We ran r²SCAN+rVV10 on hexagonal CaIn2P2(10-12) on an orthorhombic MoO3(100) substrate and found that its work of separation is 1.05 J m⁻², its shortest interatomic distance across the interface is 1.62 Å and its interfacial dipole energy is -1.52 eV.
We ran r²SCAN+rVV10 on Pm-3m NbRh3(111) on R-3m PtCoO2(0001) and found that its work of separation is 6.36 J m⁻², its shortest interatomic distance across the interface is 2.71 Å and its contact potential across the interface is -0.40 eV.
When tetragonal IrO2(101) on an orthorhombic NiGe(011) substrate is calculated with r²SCAN+rVV10, the work of separation is 1.82 J m⁻², the shortest interatomic distance across the interface is 1.80 Å and the contact potential across the interface is 0.58 eV.
When tetragonal Sn(100) on an orthorhombic AlInN2(100) [wurtzite (11-20)] substrate is calculated with r²SCAN+rVV10 (remark: this method failed a lab check: work of separation), the work of separation is 1.43 J m⁻².
When cubic YB6(110) on a monoclinic Ga2O3(100) substrate is calculated with r²SCAN+rVV10 (remark: this method failed a lab check: work of separation), the work of separation is 1.39 J m⁻².
When tetragonal MoSi2(001) on an orthorhombic NdBO3(101) substrate is calculated with r²SCAN+rVV10 (remark: this method failed a lab check: work of separation), the work of separation is 0.88 J m⁻².
We ran r²SCAN+rVV10 on cubic YPd3(100) on a cubic NbO(100) substrate and found that its work of separation is 4.42 J m⁻², its shortest interatomic distance across the interface is 2.35 Å and its contact potential across the interface is 1.44 eV.
When cubic CoAl2O4(110) on a rhombohedral Ba3V2O8(01-12) substrate is calculated with r²SCAN+rVV10, the work of separation is 1.68 J m⁻², the shortest interatomic distance across the interface is 1.88 Å and the interfacial dipole energy is 2.50 eV.
We ran r²SCAN+rVV10 on I4/mcm Mo5Ge3(110) on Pnma Sn2S3(001) (remark: this method failed a lab check: work of separation) and found that its work of separation is 2.15 J m⁻².
We ran r²SCAN+rVV10 on the interface between TiN(001) and Sn-terminated Zr2SnC(0001) and found that its work of separation is 1.87 J m⁻², its W_ad (capped at 2γ_metal) is 1.87 J m⁻², its contact angle (CA) is 87 deg and its interfacial separation is 2.92 Å.
When orthorhombic SrHfO3(101) on a tetragonal ZnGa2Se4(001) substrate is calculated with r²SCAN+rVV10, the work of separation is 1.49 J m⁻², the shortest interatomic distance across the interface is 1.93 Å and the interfacial dipole energy is -1.54 eV.
We ran r²SCAN+rVV10 on Os(0001) on WO3(−101) (monoclinic tungsten trioxide structure) (remark: this method failed a lab check: a work of adhesion's change between two substrates) and found that its work of separation is 0.83 J m⁻², its W_ad (capped at 2γ_metal) is 0.83 J m⁻² and its contact angle (CA) is 141 deg.
We ran r²SCAN+rVV10 on P4/mmm SrNb4O6(001) on P42/mbc PdSe(001) (remark: this method failed a lab check: work of separation) and found that its work of separation is 1.77 J m⁻².
We ran r²SCAN+rVV10 on tetragonal Ba2OTe(001) on an orthorhombic Ag2BaSnS4(001) substrate and found that its work of separation is 0.42 J m⁻², its shortest interatomic distance across the interface is 2.86 Å and its interfacial dipole energy is -1.07 eV.
When cubic Yb(111) on a trigonal Ge2Sb2Te5(0001) substrate is calculated with r²SCAN+rVV10 (remark: this method failed a lab check: work of separation), the work of separation is 1.38 J m⁻².
When cubic ThRh3(111) on a trigonal Sc2C(0001) substrate is calculated with r²SCAN+rVV10, the work of separation is 3.32 J m⁻², the shortest interatomic distance across the interface is 2.63 Å and the contact potential across the interface is -0.31 eV.